GGA-PBEsol predicts that Ti2TaWAl8 (space group No. 44) has an E_f of -0.27 eV atom⁻¹.
PET-MAD-S 1.6+D3(BJ) (machine-learned potential) gives cadmium dichloride (space group No. 225) an E_f of -1.21 eV atom⁻¹. Experiment gives CdCl2 (R-3m) a formation enthalpy of -389 kJ/mol (298 K).
MACE-MPA-0 (machine-learned potential) gives TaNbO5 (space group No. 25) an E_f of -2.88 eV atom⁻¹.
GGA-PBE gives InCu3O2 (space group No. 166) an E_f of -0.46 eV atom⁻¹.
GGA-PBE gives Cu5ClBr4 (space group No. 139) an E_f of -0.16 eV atom⁻¹.
RPBE gives Ru3NiCuAl3 (space group No. 38) (remark: doubtful: it includes the strain energy of another functional's geometry) an E_f of -0.39 eV atom⁻¹.
PBE+D3 gives GaAl2P3 (space group No. 8) (remark: doubtful: it includes the strain energy of another functional's geometry) an E_f of -0.60 eV atom⁻¹.
GGA-PBEsol predicts that CdCuS2 (space group No. 160) has an E_f of -0.33 eV atom⁻¹.
PET-MAD-S 1.6 (machine-learned potential) gives Ge3Si3N8 (space group No. 5) an E_f of -0.67 eV atom⁻¹.
PET-MAD-S 1.6 (machine-learned potential) predicts that In2NP (space group R3m) has an E_f of -0.07 eV atom⁻¹.
LAK predicts that MoVP2Br2 (space group P-6m2) (remark: doubtful: it includes the strain energy of another functional's geometry) has an E_f of -0.14 eV atom⁻¹.
SevenNet-l3i5 (machine-learned potential) predicts that Co2PtNi2 (space group No. 160) has an E_f of 0.04 eV atom⁻¹.
GGA-PBEsol gives SnGeSi2P4 (space group I-4) an E_f of 0.05 eV atom⁻¹.
GGA-PBEsol gives In2GaSb3 (space group No. 156) an E_f of -0.07 eV atom⁻¹.
r2SCAN+rVV10 gives CoNi2Cu (space group No. 160) (remark: doubtful: it includes the strain energy of another functional's geometry) an E_f of 0.05 eV atom⁻¹.
GGA-PBE predicts that InGaAlAs3 (space group No. 8) has an E_f of -0.33 eV atom⁻¹.